{"formula": "CuGaInO4", "sg": "R3m", "case": "uniaxial [11-20] strain of -1.5%", "xc": "r2SCAN+D4", "mean density of states in a window of roughly ±0.2 eV centred on EF [states/eV per atom]": 0.178, "degree of spin polarisation around EF [%]": -95.78, "largest atomic spin magnetic moment [Bohr magnetons]": 0.672}
{"formula": "ordered Cd0.5Zn0.5O", "sg": "R-3m", "xc": "GGA-PBE", "remark": "doubtful", "mean density of states in a window of roughly ±0.2 eV centred on EF [states/eV per atom]": 0.017}
{"formula": "Hf2TiMoSi4", "sg": "Pmmm", "xc": "revPBE", "mean density of states in a window of roughly ±0.2 eV centred on EF [states/eV per atom]": 0.601}
{"formula": "WSiC2", "sg": "P3m1", "case": "uniaxial [11-20] strain of +1%", "xc": "LDA", "mean density of states in a window of roughly ±0.2 eV centred on EF [states/eV per atom]": 0.350}
{"formula": "In3La", "sg": "Pm-3m", "case": "at the lattice parameters of LuIn3", "xc": "SCAN", "remark": "doubtful", "mean density of states in a window of roughly ±0.2 eV centred on EF [states/eV per atom]": 0.458, "mean magnitude of the group velocity on the Fermi surface [10⁵ m/s]": 6.186}
{"formula": "Nb2Se2STe", "case": "2D form, uniaxially strained in-plane by +1%, normal to a shortest lattice vector", "xc": "GGA-PBE", "mean density of states in a window of roughly ±0.2 eV centred on EF [states/eV per atom]": 0.854, "energy relative to the unstrained structure [meV/atom]": 0.829, "uniaxial stress (tension positive) [N/m]": 0.792}
{"formula": "NiAuSi4", "sg": "P4/mmm", "xc": "GGA-PBE", "mean density of states in a window of roughly ±0.2 eV centred on EF [states/eV per atom]": 0.393}
{"formula": "RuSc", "sg": "Pm-3m", "case": "at the lattice parameters of ScPt", "observed": "unstrained RuSc (B2, Pm-3m): Young's modulus 155 GPa", "xc": "r²SCAN", "mean density of states in a window of roughly ±0.2 eV centred on EF [states/eV per atom]": 0.933, "mean magnitude of the group velocity on the Fermi surface [10⁵ m/s]": 5.131, "Hill shear modulus [GPa]": 44.57, "Hill-averaged Young's modulus [GPa]": 117.4, "elastic stiffness c11 [GPa]": 202.7, "elastic stiffness c12 [GPa]": 59.24}
{"formula": "IrSi", "sg": "Pm-3m", "xc": "GGA-PBE", "mean density of states in a window of roughly ±0.2 eV centred on EF [states/eV per atom]": 1.188}
{"formula": "FeCoB", "sg": "Ima2", "xc": "GGA-PBE", "mean density of states in a window of roughly ±0.2 eV centred on EF [states/eV per atom]": 0.671, "degree of spin polarisation around EF [%]": -22.09, "largest atomic spin magnetic moment [Bohr magnetons]": 2.120}
{"formula": "Zn5AgNi4", "sg": "P4/mmm", "case": "[110] axis strained by +1.5%, remaining dimensions unchanged", "xc": "LDA", "mean density of states in a window of roughly ±0.2 eV centred on EF [states/eV per atom]": 0.364}
{"formula": "ZrVS4", "sg": "P-6m2", "xc": "PBE+D3(BJ)", "mean density of states in a window of roughly ±0.2 eV centred on EF [states/eV per atom]": 0.331, "degree of spin polarisation around EF [%]": -52.33, "largest atomic spin magnetic moment [Bohr magnetons]": 0.723}
{"formula": "RuCoHfSi2", "sg": "Cmme", "xc": "r²SCAN", "mean density of states in a window of roughly ±0.2 eV centred on EF [states/eV per atom]": 0.553}
{"formula": "ScSbSe2Te", "sg": "R3m", "xc": "SCAN", "remark": "doubtful", "mean density of states in a window of roughly ±0.2 eV centred on EF [states/eV per atom]": 0.091}
{"formula": "SnSiGe2", "sg": "P3m1", "xc": "rSCAN", "mean density of states in a window of roughly ±0.2 eV centred on EF [states/eV per atom]": 0.050}
{"formula": "HgNiLaSi", "sg": "Cmmm", "case": "-1% (001) biaxial strain", "xc": "revPBE", "mean density of states in a window of roughly ±0.2 eV centred on EF [states/eV per atom]": 0.667}
{"formula": "SnIn", "sg": "P63/mmc", "xc": "r²SCAN", "mean density of states in a window of roughly ±0.2 eV centred on EF [states/eV per atom]": 0.493, "mean magnitude of the group velocity on the Fermi surface [10⁵ m/s]": 10.62}
{"formula": "VTiO4", "sg": "Imm2", "xc": "GGA-PBE", "mean density of states in a window of roughly ±0.2 eV centred on EF [states/eV per atom]": 0.465, "largest atomic spin magnetic moment [Bohr magnetons]": 0.977, "total energy with respect to the P2 structure [meV/atom]": 0.54}
{"formula": "Nb2Ti3CN4", "sg": "R3m", "case": "[0001] axis strained by +2%, remaining dimensions unchanged", "xc": "GGA-PBE", "mean density of states in a window of roughly ±0.2 eV centred on EF [states/eV per atom]": 0.358}
{"formula": "MgGePSb", "sg": "R3m", "xc": "PBE+D3(BJ)", "mean density of states in a window of roughly ±0.2 eV centred on EF [states/eV per atom]": 0.585}
{"formula": "MoNbS3Se", "case": "2D form, uniaxial Δa/a0 = +0.75%, with a the shortest lattice vector", "xc": "GGA-PBEsol", "mean density of states in a window of roughly ±0.2 eV centred on EF [states/eV per atom]": 0.461}
{"formula": "CuSn3O4", "sg": "P4mm", "case": "under biaxial strain of -2.4% in the (100) plane, other dimensions fixed", "xc": "PBE+D3(BJ)", "mean density of states in a window of roughly ±0.2 eV centred on EF [states/eV per atom]": 0.214, "degree of spin polarisation around EF [%]": -2.90, "largest atomic spin magnetic moment [Bohr magnetons]": 0.450, "energy relative to the unstrained structure [meV/atom]": 8.018, "average in-plane stress (tensile positive) [GPa]": -3.027}
{"formula": "Ga2Zn3Ag3", "sg": "Pmm2", "xc": "GGA-PBE", "mean density of states in a window of roughly ±0.2 eV centred on EF [states/eV per atom]": 0.231}
{"formula": "Ni2MnMo", "sg": "P4/mmm", "xc": "r²SCAN", "remark": "not the ground state", "mean density of states in a window of roughly ±0.2 eV centred on EF [states/eV per atom]": 0.679, "degree of spin polarisation around EF [%]": -17.37, "largest atomic spin magnetic moment [Bohr magnetons]": 3.849}